Computed values

1. V₂Pt₆B [Fm3̄m, #225]: PBEsol+DMFT largest lasting moment of a d shell in the paramagnet 2.422 μB, largest instantaneous moment of a d shell 2.801 μB